Simulation summary

Q: What does r2SCAN (VASP) give for Al_Ag at the (111) CTB in cubic Ag (space group Fm$\bar{3}$m) (remark: this method missed its lab check)?
A: The change in the fault energy per 1% of sites (estimated for a dilute random solution) is -0.7 mJ/m².